| Crystal | System | Functional | Remark | Activation barrier from the adsorbed reactant [eV] |
|---|---|---|---|---|
| dissociation of Rh(acac)2* into Rh(acac)* and acac* on the Rh(100) surface | acac: acetylacetonate | RPBE//rev-vdW-DF2 | DFT didn't follow the whole path | 0.43 |